First-principles data

formula, symmetry, system, theory, result
the (113) twin boundary in C54 TiSi2, -, with a the shortest axis and c the longest, DFT-r2SCAN, minimum Si–Si separation 2.27 Å; shortest Si-Ti contact 2.44 Å; minimum Ti–Ti separation 3.12 Å
(311) twin boundary in WSi2 with the C11b structure, -, -, DFT-r2SCAN, minimum Si–Si separation 2.42 Å; shortest Si-W contact 2.43 Å; minimum W–W separation 2.67 Å
"Si occupying Mo sites at a symmetric tilt boundary in C11b MoSi2 (boundary plane (112), tilt axis [1-10])", -, 1.22 solute atoms/nm², DFT-r2SCAN, minimum Si–Si separation 2.42 Å; shortest Si-Mo contact 2.43 Å; expansion normal to the boundary relative to the clean boundary 0.08 Å
elemental silicon, "Fd-3m, #227", "under uniaxial tension along [100], all other stress components relaxed", DFT-r2SCAN, shortest interatomic distance d(Si–Si) at the highest stress for pairs that were neighbours before straining 2.53 Å; longest Si–Si bond length at peak stress (bonds as defined in the unstrained crystal) 2.53 Å